Calculated properties

Compound	Symmetry	System	Method	Remark	Surface formation energy [J m-2]
Dy₂Rh₆B(111) slab	Fm3̄m, No. 225	-	r2SCAN meta-GGA	-	2.1
YAl7N8	Cm	(001) surface	r2SCAN meta-GGA	-	1.7
Ba4Nb14O23	Cmmm	(110) surface	r2SCAN meta-GGA	-	1.2
Heusler ScCu₂In(111) slab	-	-	r2SCAN meta-GGA	-	1.5
La16RhSi11	P-4	(121) surface	r2SCAN meta-GGA	-	1.0
Li₂TiSiO₅(001) slab	P4/nmm, No. 129	-	r2SCAN meta-GGA	-	0.6
Ti4N3	Pm-3m	(100) surface	r2SCAN meta-GGA	-	1.6
defect pyrochlore CsW₂O₆(311) slab	-	-	r2SCAN meta-GGA	-	0.7
Ba₃PbSn₁₂O₁₆(101̄0) slab	P6̄, No. 174	-	r2SCAN meta-GGA	-	0.4
Cr₃Ni₁₂Zn(114) slab	P4/mmm, No. 123	-	r2SCAN meta-GGA	-	2.2
Zr4IrCu	I422	(310) surface	r2SCAN meta-GGA	-	1.9
Zn2Al2O5	R3m	(01-12) surface	r2SCAN meta-GGA	may be polar	1.4
NaNd₃GeS₇(213̄1) slab	P6₃, No. 173	-	r2SCAN meta-GGA	-	0.7
ordered PtSe₀.₂₅S₀.₇₅(102) slab	P4̄m2, No. 115	-	r²SCAN+rVV10	-	1.1
MnCo₇(110) slab	Im3̄m, No. 229	-	r2SCAN meta-GGA	-	2.4
Sc₅As₄Se(105) slab	Immm, No. 71	-	r²SCAN+rVV10	-	0.9
Lu5Pb3	P63/mcm	(10-12) surface	r2SCAN meta-GGA	-	1.1
monoclinic Ba₂BiTaO₆(111) slab	-	-	r2SCAN meta-GGA	-	0.6
Nb₂Sb₄O₁₅(001) slab	P2₁, No. 4	-	r2SCAN meta-GGA	-	0.5
Sn7WO16	Immm	(101) surface	r2SCAN meta-GGA	-	1.0
Ta₄N₅(130) slab	I4/m, No. 87	-	DFT (PBEsol)	-	1.6
BiCuPtS2	Cmc21	(150) surface	r2SCAN meta-GGA	-	0.5
Bi3SbTe6	P21/m	(10-2) surface	r2SCAN meta-GGA	-	0.1
PrMg₂Ni₉(0001) slab	R3̄m, No. 166	-	r2SCAN meta-GGA	-	1.9
Sc₆Se₅(101̄) slab	C2/m, No. 12	-	r2SCAN meta-GGA	-	0.5
Mg₂CdSe₃(331̄) slab	Cc, No. 9	-	r2SCAN meta-GGA	-	0.5
Ta₂Co₃Si(202̄1) slab	P6₃/mmc, No. 194	-	r2SCAN meta-GGA	-	2.9
Sr₅Ga₆O₁₄(001) slab	Cmc2₁, No. 36	-	r2SCAN meta-GGA	-	1.2
NiRhAs(110) slab	P4/nmm, No. 129	non-spin-polarized	r2SCAN meta-GGA	-	1.5
Pt12Si5	I4/m	(112) surface	r2SCAN meta-GGA	-	1.4
TmPd₂Si(201) slab	Pnma, No. 62	-	r2SCAN meta-GGA	-	1.5
Fe4Co	I4/mmm	(118) surface	r2SCAN meta-GGA	-	2.9